First-principles data

[r2SCAN meta-GGA] ordered Cd0.2Zn0.8Se (space group I-4m2, no. 119) (remark: signs depend on the cell's orientation): Pockels coefficient (r51) = 2.92 pm/V, Pockels coefficient (r13) = 2.72 pm/V
[r2SCAN meta-GGA] NbP2S8 (space group P-4n2, no. 118) (remark: signs depend on the cell's orientation): Pockels coefficient (r51) = -0.93 pm/V, Pockels coefficient (r13) = -0.53 pm/V
[r2SCAN meta-GGA] oxide argyrodite Li6O(PO4)Br (remark: signs depend on the cell's orientation): Pockels coefficient (r41) = 1.62 pm/V
[r²SCAN and r²SCAN+rVV10] Sr2MgAs2 (space group Cmc21, no. 36) (remark: signs depend on the cell's orientation): Pockels coefficient (r23) = 1.53 pm/V, Pockels coefficient (r42) = 1.19 pm/V, Pockels coefficient (r33) = -0.88 pm/V, Pockels coefficient (r13) = 0.56 pm/V, Pockels coefficient (r51) = 0.07 pm/V
[r²SCAN and r²SCAN+rVV10] Al3AsTe3 (space group Cm, no. 8) (remark: signs depend on the cell's orientation): Pockels coefficient (r42) = 3.27 pm/V, Pockels coefficient (r23) = 2.83 pm/V, Pockels coefficient (r31) = 2.08 pm/V, Pockels coefficient (r53) = 1.72 pm/V, Pockels coefficient (r21) = 1.64 pm/V, Pockels coefficient (r62) = 1.39 pm/V
[r2SCAN meta-GGA] YWN3 (space group Ama2, no. 40) (remark: signs depend on the cell's orientation): Pockels coefficient (r23) = -3.14 pm/V, Pockels coefficient (r42) = -0.92 pm/V, Pockels coefficient (r33) = 0.57 pm/V, Pockels coefficient (r51) = -0.48 pm/V, Pockels coefficient (r13) = -0.04 pm/V
[r2SCAN meta-GGA] Zn3MoN4 (space group Pmn21, no. 31) (remark: signs depend on the cell's orientation): Pockels coefficient (r51) = -1.95 pm/V, Pockels coefficient (r13) = -1.94 pm/V, Pockels coefficient (r33) = 1.90 pm/V, Pockels coefficient (r23) = -1.67 pm/V, Pockels coefficient (r42) = -1.46 pm/V
[r2SCAN meta-GGA] BaSr2Y6O12 (space group P-6, no. 174) (remark: signs depend on the cell's orientation): Pockels coefficient (r22) = 0.56 pm/V, Pockels coefficient (r11) = -0.08 pm/V